First-principles data

Crystal & Case & Theory & Remark & Binding energy against the free atom (positive if bound) [eV] \\
\hline
isolated Co atom adsorbed on the bare (101̄0) facet of wurtzite ZnO & unreacted with the surface & rev-vdW-DF2 & the same calculation in r2SCAN+rVV10 missed its lab check & 2.58 \\
single Ag adatom on bare rutile TiO2(110) & unreacted with the surface & HSE06+D3(BJ)//r²SCAN+rVV10 & the same calculation in r2SCAN+rVV10 missed its lab check; the program warned about an electronic state; depends on the slab's thickness & 0.70 \\